DFT results

B2GP-PLYP-D3(BJ)//ωB97X-D3(BJ) gives electron-impact ion-pair formation from gas-phase H₂O giving H⁺ and OH⁻ (remark: not checked against measurements) a thermochemical threshold at 0 K of 16.76 eV.